{"formula": "rhombohedral indium tungsten oxide (In6WO12)", "sg": "R-3", "xc": "r2SCAN", "pressure coefficient dω/dp of the highest optical phonon [cm-1/GPa]": 4.3, "mode Grüneisen parameter γ(ω_max)": 0.92, "lowest mode gamma of vibrations at 50 cm-1 or higher": 0.39, "K_0 [GPa]": 174}